Crystal & Functional & Remark & Electron barrier [eV] & Hole barrier [eV] \\
\hline
orthorhombic TiGe$_2$ (111)/orthorhombic CaH$_2$ (011) & r2SCAN+rVV10 with HSE06 band edges & this method failed a lab check: a barrier's change between two metals on one substrate & 1.16 & 2.97 \\
I41/amd WB(001) on F-43m InSb(110) & r2SCAN+rVV10 with HSE06 band edges & this method failed a lab check: a barrier's change between two metals on one substrate & 0.0776 & 0.0112 \\
orthorhombic ZrSi$_2$ (010)/tetragonal BaZrN$_2$ (001) & r2SCAN+rVV10 with HSE06 band edges & this method failed a lab check: a barrier's change between two metals on one substrate & 0.883 & 1.10 \\
Ca$_5$Si$_3$ in contact with Si (110) & r2SCAN with HSE06 band edges & - & 0.598 & 0.521 \\
cubic NbN (100)/tetragonal CuPN$_2$ (101) & r2SCAN+rVV10 with HSE06 band edges & this method failed a lab check: a barrier's change between two metals on one substrate & 2.06 & 1.23 \\
ZrS$_2$ monolayer/Pd (110) & r2SCAN+rVV10 with HSE06 band edges & this method failed a lab check: a barrier's change between two contacts, against spectra & 0.606 & 1.38 \\
cubic Fe$_3$Si (110)/orthorhombic GdScO$_3$ (100) & r2SCAN+rVV10 with HSE06 band edges & this method failed a lab check: a barrier's change between two metals on one substrate; 4f levels left out & 2.46 & 3.82 \\
cubic NbRh$_3$ (110)/tetragonal CaZnF$_4$ (101), lattice match 2 & r2SCAN+rVV10 with HSE06 band edges & this method failed a lab check: a barrier's change between two metals on one substrate & 1.76 & 6.06 \\